{"compound": "NbC", "space_group": "Fm-3m", "system": "Ag migration by the vacancy mechanism, on C's site, paired with a vacancy of C", "method": "PBEsol on r2SCAN geometries", "remark": "the same calculation in r2SCAN missed its lab check; the ideal crystal is unstable in this method", "diffusion activation energy at constant vacancy concentration [eV]": 3.09}
{"compound": "4H-SiC", "system": "complex formed by a chlorine-on-carbon substitution and a vanadium-on-silicon substitution, on the quasi-cubic site of C and the quasi-cubic site of Si, net spin 3 μB at charge +1 and 2 μB at charge 0", "method": "DD-r2SCAN", "remark": "the spin is unsure", "(1+/0) donor level above the valence band [eV]": 2.87, "(1+/0) donor level below the conduction band [eV]": 0.63}
{"compound": "a-InZnO (In:Zn = 2:1)", "system": "O atom (bonded to 3 In and 1 Zn at 2.03 to 2.21 Å), quenched structure 3, no defects", "method": "HSE06 on r2SCAN geometries", "remark": "such values missed their lab check; a learned potential made the glass", "C_Q (e²qQ/h) of ¹⁷O [MHz]": -2.37}
{"compound": "InGaZnO4", "space_group": "P2/m", "system": "complex formed by a tin-on-gallium substitution and an indium monovacancy (Sn(Ga)–V(In)), cation-ordered structure, In site coordinated by 6 O, average distance 2.19 Å, total magnetic moment 1 μB for q = -1 and 0 μB for q = -2", "method": "HISS + one-dimensional multiphonon theory with HSE06 coupling", "remark": "the same atoms are lower as another defect; from an extrapolated curve; near or past the s-wave limit, so it only shows fast capture; such values missed their lab check badly, and real capture can be far faster", "hole capture cross-section σ_p at 300 K via direct multiphonon emission, defect charge q = -2 before capture [cm²]": 4.1e-14}
{"compound": "NiSi thermal ALD with an AB sequence of Ni(Me-amd)2 and Si3H8 on Ni/Si-terminated NiSi(010) (axes b < a < c)", "system": "doses: 10 Pa for 2 s then 100 Pa for 10 s, with 5 s purges, Me-amd: N,N'-dimethylacetamidinate", "method": "a mean-field microkinetic model on rev-vdW-DF2 (worse than guessing on published processes)", "remark": "this model missed its lab check; growth from the precursor alone may be false; the precursor already loosens a ligand as it lands; the model has no sink for the precursor's carbon, so any that stays limits growth; saturation is unsure, as dense layers rebuild the surface; by-products leave only because the model's crowding weakens their binding; self-limited growth, off the film's composition, with solid Si3N4 favoured; the cycles swing, perhaps falsely, and their mean is taken", "net growth per cycle of nickel at a deposition temperature of 100 °C [atoms/nm²]": 2.9, "net growth per cycle of silicon at a deposition temperature of 100 °C [atoms/nm²]": 1.8}
{"compound": "β-Si3N4", "space_group": "P63/m", "system": "Mg on Si's site next to Si on N's site, charge -2, spin 1/2, on the N site with 3 Si at a mean 1.74 Å, about Cs symmetry, nucleus: N with 3 Si at 1.69 to 1.78 Å, 2.83 Å from the atom with the most spin, mean of 2 alike", "method": "r2SCAN on HSE06 geometries", "e²Qq/h (¹⁴N) [MHz]": -2.30, "net spin within the atom's Voronoi cell [electrons]": 0.063}
{"compound": "homogeneous gas-phase protolytic reaction between SiF4 and CH3CH(CH3)OH producing SiF3OCH(CH3)2 and HF", "method": "transition-state theory with Eckart tunneling on ωB97M-V//ωB97X-D3(BJ)", "remark": "this method missed its lab check on rates", "log₁₀[k_∞(100 °C)/(cm³ molec⁻¹ s⁻¹)]": -24.1, "log₁₀[k_∞(200 °C)/(cm³ molec⁻¹ s⁻¹)]": -22.1, "log₁₀[k_∞(300 °C)/(cm³ molec⁻¹ s⁻¹)]": -20.8, "log₁₀[k_∞(400 °C)/(cm³ molec⁻¹ s⁻¹)]": -19.8}
{"compound": "α-quartz SiO2", "system": "rhenium-on-silicon substitution (Re(Si)), charge +1, spin 1, about C2 symmetry, nucleus: O with 1 Si at 1.66 Å and 1 Re at 1.82 Å, 1.82 Å from the atom with the most spin, mean of 2 alike", "method": "DD-PBE0 on HSE06 geometries", "isotropic hyperfine interaction with the oxygen-17 nucleus [MHz]": -5.99, "¹⁷O anisotropic HFCC A_aniso (A∥ = A_iso + 2A_aniso) [MHz]": 5.82, "¹⁷O quadrupole coupling constant [MHz]": -5.11, "net spin within the atom's Voronoi cell [electrons]": 0.125}
{"compound": "a-GaZnO (Ga:Zn = 2:1)", "system": "pristine", "method": "r2SCAN ΔSCF", "remark": "such values missed their lab check; a learned potential made the glass", "relative chemical shift of the mean O 1s binding energy with respect to Ga 2p, vs. crystalline β-Ga2O3, averaged over 8 quenched samples [eV]": -0.09, "Δ⟨E_B(O 1s) − E_B(Ga 2p)⟩ relative to crystalline β-Ga2O3, minimum of 8 quenched samples [eV]": -0.16, "shift of the mean BE(O 1s) − BE(Ga 2p) versus crystalline β-Ga2O3, maximum over 8 quenched samples [eV]": -0.06, "1σ spread of the change in the mean binding energy difference (O 1s − Ga 2p) across 8 quenched samples [eV]": 0.04, "shift in mean E_B(O 1s) − E_B(Zn 2p) with respect to crystalline ZnO, mean over 8 quenched samples [eV]": -0.05, "change in the mean O 1s − Zn 2p binding-energy difference relative to crystalline ZnO, lowest of 8 quenched samples [eV]": -0.13}
{"compound": "BaF2 (111) surface", "system": "reaction Ba* + 2 F* + HCl(g) → Ba vacancy + BaFCl(g) + HF(g) at a top Ba atom (originally bonded to 7 F), 1.48 nm² surface cell", "method": "ωB97M-V//r2SCAN+rVV10", "remark": "r2SCAN+rVV10 missed its lab check on which materials etch", "energy of the overall reaction per atom removed [eV]": 5.87}
{"compound": "AlN (wurtzite), O content 6.25% of anion sites, compensating cation vacancies 2.08% of cation sites", "system": "(0001) film at 0% biaxial strain, Al47N45O3 cell, lowest unconstrained path found for polarization reversal in 48 formula units", "method": "r2SCAN+rVV10", "remark": "not checked against measurements", "barrier height for polarization switching [meV per formula unit]": 84.1}
{"compound": "SiHI2 on Ru/Si-terminated RuSi(110) (CsCl type) with 14.4 Si/nm² precoverage", "system": "surface cell area 0.97 nm²", "method": "RPBE//rev-vdW-DF2", "remark": "the same calculation in rev-vdW-DF2 missed its lab check on clean surfaces", "formation energy referenced to gas-phase HI, SiH4 and H2 [eV]": -1.35, "change in adsorbate binding energy from the clean surface (positive = weakened, negative = strengthened) [eV]": 0.81}
{"compound": "Ge interstitial in a-SiBCN with 8% H", "system": "charge state q = 0, arithmetic mean over cells", "method": "HSE06 on r2SCAN geometries", "remark": "not checked against measurements; the glass is a bond-switching model; the guest binds to a flaw of the glass in some cells; a lower path may be missing", "barrier for 10 Å migration out of its deepest site [eV]": 2.71}
{"compound": "shorted Hf0.5Zr0.5O2-based FeCAP (Pca21 phase, (111) orientation) with Pt(111) electrodes", "system": "6 cation planes thick, ordered alloy, fcc Pt strained to fit the film, abrupt single-domain model, polarization counted from cubic fluorite, with 1/2 O removed and 1/2 N added for each outermost cation at its top interface, polarized toward the top interface", "method": "TASK on r2SCAN+rVV10 geometries", "remark": "not checked against measurements; an electrode reconstructed", "through-thickness electric field in the film (positive along P, negative against it) [MV/cm]": -1.6}
{"compound": "fluorinated m-HfO2(001) with 7.6 bridging F/nm²", "system": "intact adsorbed ZrCl4, coverage 0.95 × 10¹⁴ cm⁻²", "method": "r2SCAN on r2SCAN+rVV10 geometries", "remark": "one of several forms of this termination; the surface is metastable, as it has a lower form", "ΔE_vac (adsorbate-covered minus adsorbate-free surface) [eV]": 0.56}
{"compound": "amorphous indium gallium zinc oxide with an atomic ratio of In:Ga:Zn = 4:1:1", "system": "O atom (bonded to 2 In, 1 Ga and 1 Zn; 3.52 Å from the defect) at an O vacancy (charge 0; the missing O was bonded to 2 In, 1 Ga and 1 Zn; nearest metals Zn at 1.7 Å, Ga at 1.7 Å, In at 2.4 Å, In at 2.4 Å and Ga at 3.3 Å)", "method": "LAK on r2SCAN geometries", "remark": "such values missed their lab check; a learned potential made the glass", "C_Q (e²qQ/h) of ¹⁷O [MHz]": 2.38}